Simulation summary

Na2AlBC2 in P-6m2 (at 2 GPa) was studied in PET-MAD-S 1.6 (machine-learned potential), where its V/N equals 12.1 Å³ per atom.